First-principles data

| Formula | Case | Theory | Remark | Result |
|---|---|---|---|---|
| TiN(100) (clean surface) | H2 adsorbed on a full inhibitor layer of butylamine (bound by BuNH2 → C4H10N* + ½ H2; 5.6 per nm²), 1.78 nm² cell | r2SCAN+rVV10 | - | shortest distance from the molecule's H to the surface's Ti 2.14 Å; elongation of the molecule's most stretched H-H bond on adsorption 3 %; net Bader charge of the adsorbed molecule -0.02 e |
| amorphous TiO2 with 4.1 OH per nm², carrying the product of O-H* + MoOCl4 → O-MoOCl3* + HCl | H2 adsorbed, 1.46 nm² cell | r2SCAN+rVV10 | one patch of a glass that a learned potential made | shortest distance from the molecule's H to the surface's Ti 3.31 Å; net Bader charge of the adsorbed molecule 0.00 e |